DFT results

1. VO (P4$_2$/mmc): r2SCAN+U density 4.59 g/cm³ [measured: VO (Fm-3m): density = 5.758 g/cm³]
2. NaIO4 (P21/c): r²SCAN density 4.65 g/cm³, energy above competing phases 167 meV/atom, cohesive energy 2.92 eV/atom [measured: NaIO4 (tetragonal, I41/a): density = 4174 kg/m³ (298 K)]
3. Hg$_3$AsF$_6$ (P$\bar{3}$1m): r2SCAN+rVV10 density 8.26 g/cm³, energy above competing phases 14 meV/atom, cohesive energy 2.79 eV/atom, states at Fermi level 0.08 per eV per atom
4. Cs$_2$PdPb$_4$ (I4/mcm): r2SCAN+rVV10 density 6.76 g/cm³, energy above competing phases -9 meV/atom, cohesive energy 2.98 eV/atom, states at Fermi level 0.29 per eV per atom
5. TiFeBe4 (P-6m2), no spin: r²SCAN density 3.88 g/cm³, cohesive energy 4.20 eV/atom, states at Fermi level 0.33 per eV per atom
6. PtCuBe2 (Cmme): r²SCAN density 10.75 g/cm³, energy above competing phases 40 meV/atom, cohesive energy 4.74 eV/atom, states at Fermi level 0.32 per eV per atom
7. Mg$_6$Zr$_4$As$_3$Se$_7$ (P$\bar{3}$m1): r2SCAN+rVV10 density 5.28 g/cm³, energy above competing phases 47 meV/atom, cohesive energy 4.55 eV/atom, states at Fermi level 0.23 per eV per atom
8. SCl$_5$F (P$\bar{4}$3m): r2SCAN+D4 density 1.88 g/cm³, energy above competing phases 196 meV/atom
9. CaIrBe (Imma): r²SCAN density 8.37 g/cm³, cohesive energy 4.66 eV/atom, states at Fermi level 0.52 per eV per atom
10. TiCuH (P4/nmm): r²SCAN density 6.11 g/cm³, energy above competing phases 41 meV/atom, cohesive energy 3.93 eV/atom, states at Fermi level 0.41 per eV per atom
11. YCr(BO3)2 (R-3): GGA-PBE density 4.13 g/cm³, energy above competing phases 14 meV/atom, cohesive energy 6.58 eV/atom
12. HgSi$_2$O$_4$Cl$_2$ (P$\bar{1}$): r2SCAN+rVV10 density 3.92 g/cm³, energy above competing phases 52 meV/atom, cohesive energy 4.98 eV/atom